{"compound": "the reaction Al(N(CH3)2)2(iPr-amd)* → Al(N(CH3)2)2* + iPr-amd* on Al/Cu-terminated η2-CuAl(001) (axes b < c < a)", "system": "iPr-amd: N,N'-diisopropylacetamidinate", "method": "rev-vdW-DF2", "remark": "this method missed its lab check; DFT didn't follow the whole path", "reaction barrier measured from the adsorbed reactant [eV]": 1.24, "transition-state energy referenced to the vapor-phase reactant [eV]": -1.34}
{"compound": "GaP (110) surface, no adsorbates", "system": "etch step (*Br)2(*PH)GaBr → the surface without it + GaBr3(g) (GaBr3 leaving; once the site has reacted with 3 HBr), 1.25 nm² cell", "method": "HSE06-D3(BJ)//r2SCAN+rVV10", "remark": "not checked against measurements", "energy of reaction with the products at infinite separation [eV]": 1.84}
{"compound": "clean Ir(111)", "system": "ordered monolayer of the sulfonic acid C18H38O3S (R-SO3H → RSO3* + ½ H2, R = octadecyl), 3.93 molecules per nm², 1 per cell", "method": "rev-vdW-DF2", "remark": "not checked against measurements; a thicker slab probably binds a little more strongly", "energy change per molecule on reaction of the gas with the uncoated surface (negative if energy is released) [eV]": -2.44, "reaction energy per unit area relative to the uncoated surface and gas-phase molecules (negative = favorable) [eV/nm²]": -9.6}
{"compound": "O vacancy near the interface of SiO2 on the polar faces of GaN", "system": "5.5 Å into the amorphous SiO2 from interface 2, the N face, (000-1), of GaN against SiO2, total charge 0, reaction: Si-Si + H2 → Si-H + H-Si", "method": "HSE06", "remark": "one path at one site in one model; may include a change elsewhere in the stack; not checked against measurements", "initial-state energy relative to the isolated neutral site and gas-phase H2 [eV]": 0.00, "transition-state energy relative to the isolated neutral site and gas-phase H2 [eV]": 1.92, "EFS relative to neutral site + H2(g) [eV]": -1.37}
{"compound": "Ge3N4", "space_group": "P63/m", "system": "β-Si3N4-type structure, in tension along [10-10], other stresses relaxed", "method": "PBEsol", "Cauchy stress at 1% tensile strain [GPa]": 2.10, "Cauchy stress at 2.5% tensile strain [GPa]": 5.43, "Cauchy stress at 5% tensile strain [GPa]": 11.1, "Cauchy stress at 7.5% tensile strain [GPa]": 16.8, "Cauchy stress at 10% tensile strain [GPa]": 22.4, "Cauchy stress at 12.5% tensile strain [GPa]": 27.7}
{"compound": "shorted capacitor of monoclinic (P21/c) ZrO2 (001) between O-ended IrO2(100) electrodes", "system": "8 cation planes thick, clamped to the polar phase's lattice, twofold axis a along the polar phase's long axis, rutile IrO2 strained to fit the film, single domain", "method": "TASK on r2SCAN+rVV10 geometries", "remark": "the same calculation in HSE06 missed its lab check; an electrode reconstructed", "conduction band offset from the electrode Fermi level, mean of both interfaces [eV]": 2.62, "hole injection barrier averaged over the top and bottom electrodes [eV]": 2.33}
{"compound": "clean β-Ga2O3(010) surface", "system": "F atom (in F5W; bonded to W; F-W 1.87 Å; one of 2 alike) of reacted WF6 (split into F5W (on Ga and O) and F (on Ga)), coverage 0.73 per nm²", "method": "r2SCAN ΔSCF on r2SCAN+rVV10 geometries", "remark": "its lab check passed, but had no case like this; the surface is metastable, as it has a lower form; other products may be lower", "F 1s binding energy (referenced to the vacuum level of the adsorbate-free surface, calibrated to one measured line) [eV]": 691.11}
{"compound": "the gas-phase addition WO2Cl2 + H2S → WO(OH)(SH)Cl2", "method": "ωB97X-D3(BJ)", "entropy change of the reaction at 298 K and 1 bar [J/(mol K)]": -148.3, "ZPE contribution to the enthalpy of reaction [kJ mol⁻¹]": 14.0}
{"compound": "hydroxylated α-cristobalite SiO2(101) with 4.9 single silanols per nm²", "system": "reaction O-Ti(C5H5)(NMe2)2* + O3 → O-Ti(NMe2)2(C5H5O3)* (oxidant's insertion; following O-H* + TiCp(NMe2)3 → O-Ti(C5H5)(NMe2)2* + HNMe2; the grafted Ti is bonded to one O of the surface), 1.63 nm² cell", "method": "transition-state theory on HSE06-D3(BJ)//r2SCAN+rVV10", "remark": "not checked against measurements; a higher saddle may lie on the way; one determinant describes ozone poorly", "log10 of the gas-surface reaction rate in s⁻¹ per free site at a reactant gas pressure of 1 Torr and 200 °C": -0.5, "log10 of the gas-surface reaction rate in s⁻¹ per free site at a reactant gas pressure of 1 Torr and 300 °C": -0.2, "log10 of the gas-surface reaction rate in s⁻¹ per free site at a reactant gas pressure of 1 Torr and 400 °C": 0.0}
{"compound": "tetragonal PTO", "space_group": "P4mm", "system": "Ca(Pb) center, with the pure elements as reservoirs", "method": "HSE06", "remark": "not checked against measurements", "ΔHf (EF = E_VBM + Eg/2) [eV]": -4.38, "thermodynamically stable charge state at EF = E_VBM + Eg/2 [e]": 0.00, "formation energy at the VBM for charge state 0 [eV]": -4.38}
{"compound": "the gas-phase protolysis Co(tmeda)Cl2 + (CH3)3CNH2 → Co((CH3)3CNH)(tmeda)Cl + HCl", "system": "tmeda: tetramethylethylenediamine", "method": "ωB97X-D3(BJ)", "entropy change of the reaction at 298 K and 1 bar [J/(mol K)]": -31.3, "ZPE contribution to the enthalpy of reaction [kJ mol⁻¹]": -15.2}
{"compound": "single Cl atom inserted into amorphous Ta50Si20N30", "system": "in one cell, at the most stable site, with nearby atoms Ta 2.46, Ta 2.50, Ta 2.51, Ta 2.57 Å away, without zero-point energy", "method": "r2SCAN", "remark": "not checked against measurements; the glass itself settled at a site, which makes this unsure; a learned potential made the glass", "E_sol (most stable site, per atom, vs. Cl2 gas) [eV]": -0.35}
{"compound": "amorphous 3:1:1 indium-gallium-zinc oxide", "system": "O atom (bonded to 3 In and 1 Zn; 3.09 Å from the defect) at an O vacancy holding one H (charge +1; as H on metal; the missing O was bonded to 3 In and 1 Zn; nearest metals In at 2.1 Å, In at 2.2 Å, Zn at 2.6 Å, In at 2.7 Å and Zn at 2.9 Å)", "method": "r2SCAN", "remark": "not checked against measurements; a learned potential made the glass; without the cell's charged background, about 0.2 eV higher per unit of positive charge; with the core hole its sign may differ", "ΔEB(O 1s, initial state) with respect to the pristine-film O average [eV]": 0.11, "O 1s binding energy shift without final-state effects, relative to the same atom in the absence of the defect [eV]": -0.05}
{"compound": "H-terminated Si(111) (one H per surface Si atom)", "system": "etch step (*Si)3Si(OCH3) + HCl(g) → (*Si)2SiCl(OCH3) + *SiH (HCl breaking the Si-Si back bond), 1.15 nm² cell", "method": "transition-state theory on rev-vdW-DF2//r2SCAN+rVV10", "remark": "r2SCAN+rVV10 missed its lab check on barriers", "log₁₀[r(1 Torr, 25 °C)/s⁻¹] for reaction from the gas phase (r per free site)": -19.2, "log₁₀[r(1 Torr, 250 °C)/s⁻¹] for reaction from the gas phase (r per free site)": -9.7, "log₁₀[r(1 Torr, 600 °C)/s⁻¹] for reaction from the gas phase (r per free site)": -4.5, "common logarithm of the rate coefficient in s⁻¹ for crossing the barrier from the adsorbed state at 25 °C": -14.7, "common logarithm of the rate coefficient in s⁻¹ for crossing the barrier from the adsorbed state at 250 °C": -3.1, "common logarithm of the rate coefficient in s⁻¹ for crossing the barrier from the adsorbed state at 600 °C": 3.2}
{"compound": "amorphous In-Zn oxide (In:Zn = 5:1)", "system": "In atom (bonded to 6 O; 2.73 Å from the defect) at an O vacancy holding two H (charge +2; as one H on metal and a hydroxyl; the missing O was bonded to 2 In and 1 Zn; nearest metals Zn at 1.9 Å, In at 2.3 Å, In at 2.5 Å, Zn at 2.7 Å and In at 3.4 Å)", "method": "LAK on r2SCAN geometries", "remark": "such values missed their lab check, which had only other elements; a learned potential made the glass", "C_Q(¹¹⁵In) [MHz]": 199}
{"compound": "Ag in place of one Si atom in the top plane of the Si/Ti-terminated Ti5Si3(0001) surface", "system": "Ag relaxes off the site", "method": "rev-vdW-DF2", "remark": "this method missed its lab check on pure metals", "substitution energy of Ag for Si relative to bulk Ag and bulk Si [eV]": 1.74, "solute segregation energy (zero at the corresponding site 5.1 Å deep, negative where this site is more stable) [eV]": -1.05}
{"compound": "gas-phase dissociative ionization e⁻ + Co(CO)(NO)(thf) → Co(CO)(thf)⁺ + NO + 2 e⁻", "system": "thf: tetrahydrofuran", "method": "B2GP-PLYP-D3(BJ)//ωB97X-D3(BJ)", "remark": "not checked against measurements; the double hybrid and the other functionals disagree", "reaction threshold energy from thermochemistry at 0 K [eV]": 6.54}
{"compound": "α-TeO2", "space_group": "P41212", "system": "interstitial Pd", "method": "HSE06", "remark": "a lower state may be missing; this method missed its lab check on levels", "zero-phonon energy for hole capture at a centre of charge 0 [eV]": 2.17, "reorganisation energy λ for hole capture by a centre of charge 0 [eV]": 1.33, "average phonon energy ⟨ħω⟩ for hole trapping at a defect of charge 0 [meV]": 35, "lower bound on the Huang–Rhys factor S for hole capture in charge state 0": 37.7, "classical barrier ΔEb for non-radiative hole capture in the 0 charge state [eV]": 0.13, "Eem (radiative h⁺ capture, initial charge 0) [eV]": 0.84}
{"compound": "amorphous In-Zn oxide (In:Zn = 1:2)", "system": "Zn atom (bonded to 4 O; 3.02 Å from the defect) at interstitial H (charge -1; as H on metal; nearest metals Zn at 1.7 Å, Zn at 1.8 Å, In at 2.9 Å, Zn at 3.0 Å and Zn at 3.2 Å)", "method": "r2SCAN", "remark": "not checked against measurements; a learned potential made the glass; usually not the lowest form at this charge; without the cell's charged background, about 0.2 eV higher per unit of positive charge; with the core hole its sign may differ", "ΔEB(Zn 1s, initial state) with respect to the pristine-film Zn average [eV]": 0.20, "Zn 1s binding energy shift without final-state effects, relative to the same atom in the absence of the defect [eV]": -0.01}
{"compound": "solid BiNi(thd)2(hfac)3", "system": "molecular crystal, space group P-1, 2 formula units per primitive cell, an ordered model of a disordered crystal", "method": "rev-vdW-DF2", "average Ni–O bond length [angstrom]": 2.016, "average Bi–O bond length [angstrom]": 2.437, "min. intermol. F-H dist. [angstrom]": 2.36, "min. intermol. F-C dist. [angstrom]": 3.03, "minimum intermolecular H–H distance [angstrom]": 2.24, "min. intermol. Bi-C dist. [angstrom]": 4.16}
{"compound": "a shorted capacitor of wurtzite Ga0.67Sc0.33N (0001) between Ta(110) electrodes", "system": "8 cation planes thick, ordered alloy with zigzag chains of the rarer cation, bcc Ta strained to fit the film, single domain", "method": "RPBE on r2SCAN+rVV10 geometries", "remark": "not checked against measurements; the electrode is strained by up to 6.4%; an interface reacted; rough, as the potential in the film isn't linear", "out-of-plane electric field Ez inside the film (negative if antiparallel to P) [MV/cm]": -0.7}
{"compound": "HZO", "space_group": "Pc", "system": "Mg(Hf)–W(Hf) complex, polar orthorhombic phase, Hf and Zr in alternate (001) planes, charge -1, spin 1/2, about C1 symmetry, nucleus: Zr with 7 O at 2.02 to 2.26 Å, 3.44 Å from the atom with the most spin", "method": "r2SCAN on HSE06 geometries", "N↑ − N↓ in the atom's Voronoi cell [electrons]": 0.005}
{"compound": "Al7GaN8", "space_group": "Cm, monoclinic", "system": "bismuth on the aluminum site, an ordered alloy, on the 4b site with 4 N neighbours at a mean 1.89 Å, with the pure elements as reservoirs", "method": "HSE06", "remark": "not checked against measurements", "ΔHf (EF = E_VBM + Eg/2) [eV]": 7.75, "thermodynamically stable charge state at EF = E_VBM + Eg/2 [e]": 0.00, "formation energy at the VBM for charge state +2 [eV]": 3.30, "formation energy at the VBM for charge state +1 [eV]": 5.18, "formation energy at the VBM for charge state 0 [eV]": 7.75, "formation energy at the VBM for charge state -1 [eV]": 12.47}
{"compound": "SnSSe over PtSe2 (S, Sn and Se planes from the bottom up) under AbC AcB-to-AbC BaC sliding", "system": "sites lettered from the bottom, anions in capitals, strained to a common lattice", "method": "HSE06-D3(BJ) on r2SCAN+rVV10 geometries", "remark": "not checked against measurements", "shift in the vacuum electrostatic potential step, Δ(V_above − V_below) [mV]": -154.3, "switchable P_2D (half the absolute change in vertical dipole per area) [pC/m]": 0.683}